* beta1-AlCu3 (space group Fm-3m): DFT-r2SCAN intraband plasma frequency Ωp 9.3 eV, RMS Fermi speed 1.24 ×10⁶ m/s, density of states at the Fermi level for both spins 0.26 per eV per atom, λ 0.30, transport electron-phonon coupling constant 0.34, energy below which phonons contribute 50% of the transport coupling constant λtr 12 meV
* bartelkeite (PbFeGe3O7(OH)2·H2O): r2SCAN+U rms vibrational amplitude of Pb in the a direction at 298 K 0.107 Å, b-axis RMS displacement of Pb at 298 K 0.100 Å, 298 K rms displacement ⟨u_c²⟩^(1/2) of lead atoms 0.097 Å, rms vibrational amplitude of Fe in the a direction at 298 K 0.079 Å, b-axis RMS displacement of Fe at 298 K 0.085 Å, 298 K rms displacement ⟨u_c²⟩^(1/2) of iron atoms 0.079 Å
* Ba2CaOSb2Sr (space group Immm), electrons as charge carriers: HSE06 + spin-orbit coupling thermopower at 900 K for a doping level of 1e+18 cm⁻³ -424 μV/K, thermopower at 900 K for a doping level of 1e+19 cm⁻³ -282 μV/K, thermopower at 900 K for a doping level of 1e+20 cm⁻³ -119 μV/K
* HfNBr (space group Pmmn), electrons: r2SCAN + spin-orbit coupling thermopower at 600 K for a doping level of 1e+18 cm⁻³ -556 μV/K, thermopower at 600 K for a doping level of 1e+19 cm⁻³ -357 μV/K, thermopower at 600 K for a doping level of 1e+20 cm⁻³ -161 μV/K, thermopower at 600 K for a doping level of 1e+21 cm⁻³ -24 μV/K